{"compound": "B at the (310)[001] Σ5 STGB of bcc W", "system": "solute coverage 1.26 atoms/nm²", "method": "PBEsol", "remark": "the same calculation in r2SCAN missed its lab check", "E_seg at the most stable site (reference: most stable site in bulk W, negative = bound) [eV]": -4.24}
{"compound": "HfO4Si", "space_group": "I41/amd, tetragonal", "system": "diffusion of interstitial C, path: the lowest for long-range travel along one line, charge +4", "method": "PBEsol", "remark": "not checked against measurements", "diffusion barrier [eV]": 1.91}
{"compound": "a-SiO2-coated a-InGaZnO4", "system": "O atom (bonded to 1 H at 0.97 Å, 1 Zn at 2.12 Å and 2 In at 2.16 to 2.26 Å; bonded to the added H; 2.1 Å into the amorphous InGaZnO4 from the interface) at a Ga vacancy with added 2 H (charge +1; 2.1 Å into the amorphous InGaZnO4 from the interface) in a stack", "method": "r2SCAN ΔSCF on HSE06 geometries", "remark": "atoms' shifts narrowly missed their lab check; one small model of the interface; includes a wider rearrangement of the stack; an unsure alignment; atoms move off their sites", "O 1s XPS peak shift toward higher binding energy from the average position inside the amorphous InGaZnO4 before the defect is introduced [eV]": 1.73}
{"compound": "a-InGaZnO (In:Ga:Zn = 3:1:1)", "system": "Zn atom (neighbours O at 1.84, 1.93, 1.94 and 2.10 Å; nearest metal Ga at 2.89 Å; 2.39 Å from the defect) at an O vacancy (charge +2; the missing O was bonded to 1 In, 1 Ga and 1 Zn; nearest metals In at 2.1 Å, Ga at 2.1 Å, Zn at 2.4 Å, In at 3.2 Å and Ga at 3.3 Å)", "method": "r2SCAN ΔSCF", "remark": "not checked against measurements; a learned potential made the glass; without the cell's charged background, about 0.2 eV higher per unit of positive charge", "Zn 2p core-level binding energy shift relative to the Zn average in the defect-free film [eV]": 0.15}
{"compound": "amorphous Si2N2O with surface densities of 1.7 NH2, 3.4 OH and 3.4 NH per nm²", "system": "In atom (bonded to 3 C, and to O of the surface) of intact adsorbed InMe3, adsorption density 0.85 nm⁻²", "method": "r2SCAN ΔSCF on r2SCAN+rVV10 geometries", "remark": "not checked against measurements; one small patch, and a learned potential made the glass; the surface is metastable, as it has a lower form", "In 3d5/2 core-level shift vs. In bonded to 3 C in gas-phase TMIn [eV]": -1.64, "In 3d5/2 core-level shift, initial-state term, relative to In with 3 C neighbors in gaseous In(CH3)3 [eV]": -0.64, "final-state relaxation contribution to the In 3d5/2 XPS shift relative to In bonded to 3 C in the gas-phase InMe3 molecule [eV]": -1.00}
{"compound": "amorphous CaMgSi2O6", "system": "reaction Ca-O + HF → Ca-F + H-O of one molecule with one Ca-O bond, at one 2.36 Å bond picked as typical, with the attacked Ca bonded to 6 O, and the leaving O to 1 Si, 1 Mg and 1 Ca at angles of 104° and 129° to the bond", "method": "r2SCAN+rVV10", "remark": "a learned potential made the glass; other bonds change too", "ZPE(pre-reaction complex) − ZPE(free molecule) − ZPE(empty glass) [eV]": 0.05}
{"compound": "amorphous In2O3", "system": "In atom (bonded to 6 O; 3.95 Å from the defect) at an O vacancy (charge 0; the missing O was bonded to 4 In; nearest metals In at 1.9 Å, In at 2.1 Å, In at 2.3 Å, In at 2.8 Å and In at 3.9 Å)", "method": "LAK on r2SCAN geometries", "remark": "such values missed their lab check, which had only other elements; a learned potential made the glass; the structure isn't a minimum in HSE06; it may ionize in a larger cell", "quadrupole coupling constant C_Q of ¹¹⁵In [MHz]": -148}
{"compound": "hexagonal La2O3", "system": "Ni-on-La substitution, spin-polarized, total moment 2 μB at charge state -1 and 1 μB at charge state -2, not the lowest-energy structure but a metastable one at charge state -2", "method": "HISS", "remark": "it has rearranged away from the named sites", "generalized coordinate change ΔQ, charge states -1/-2 [amu^½ Å]": 7.56, "largest atomic displacement between the -1 and -2 charge states [Å]": 0.85}